First-principles data

PBE0-D3(BJ)//ωB97X-D3(BJ) predicts that the electron-induced heterolytic cleavage ReS3 → ReS2⁺ + S⁻ in the gas phase (remark: not checked against measurements; a ground state's spin is unsure) has a thermochemical threshold at 0 K of 11.28 eV.

DFT (r2SCAN) gives polar orthorhombic (Pca21) Hf$_{0.5}$Zr$_{0.5}$O$_2$ with Ca on 6.25% of the cation sites and compensating vacancies on 3.12% of the O sites (0 GPa, Hf$_{15}$Zr$_{15}$Ca$_2$O$_{62}$ quasirandom supercell, single configuration, single domain, 1-axis on the long axis, 3-axis on the polarization vector as defined from cubic fluorite) (remark: not checked against measurements) a d$_{33}$ of -1.2 pm/V, a d$_{31}$ of -1.8 pm/V, a d$_{32}$ of -3.1 pm/V, a d$_{15}$ of -2.8 pm/V, a d$_{24}$ of 7.1 pm/V and a film piezoelectric modulus d33,f under substrate clamping, along c of -2.72 pm/V.

LAK on r²SCAN geometries gives an In atom (bonded to 5 O at 2.07 to 2.38 Å) in amorphous ternary oxide containing indium and zinc in a mole ratio of 5 to 1 (no defects, quench #1) (remark: such values missed their lab check, which had only other elements; a learned potential made the glass) a ¹¹⁵In quadrupolar coupling constant C_Q of -228 MHz.

rev-vdW-DF2 gives atomic H adlayer on Si-terminated tetragonal WSi$_2$(112) (A = 1.24 nm²) (remark: the surface itself rearranges; may be far too high, as forms that rebuild the surface were set aside) a WF at 23.3 per nm² of 4.64 eV and an average QTAIM (Bader) charge per adsorbate at 23.3 nm⁻² of -0.56 e.